r²SCAN+rVV10 run on Tl2SnCl6 (thallium hexachlorostannate) (Fm-3m) finished: bulk modulus = 23 GPa
DFT-r2SCAN run on intermetallic Gd3Pd2Tl3 (P-62m) finished: bulk modulus = 74 GPa
DFT-r2SCAN run on intermetallic Sr3Zn2Ga (C2/c) finished: bulk modulus = 28 GPa
DFT-r2SCAN run on intermetallic LiMgPd2Al2 (P-3m1) finished: bulk modulus = 108 GPa
DFT-r2SCAN run on tantalum niobium nitride TaNbN (P4/nmm) finished: bulk modulus = 269 GPa
DFT-r2SCAN run on magnesium aluminum chromium oxide MgAlCrO4 (Imma) finished: bulk modulus = 194 GPa
DFT-r2SCAN run on terbium cobalt gallium germanide TbCoGa4Ge (P4/mmm) finished: bulk modulus = 96 GPa
DFT-r2SCAN run on lanthanum tantalum oxide LaTa3O9 (Pnma) finished: bulk modulus = 189 GPa
DFT-r2SCAN run on Fe4CoB2P (I4/mcm) finished: bulk modulus = 193 GPa
DFT-r2SCAN run on Pd8TlTe2 (C2/m) finished: bulk modulus = 117 GPa
DFT-r2SCAN run on scandium titanium nitride Sc4TiN5 (C2/m) finished: bulk modulus = 228 GPa
DFT-r2SCAN run on SrAl2As2 (P63/mmc) finished: bulk modulus = 61 GPa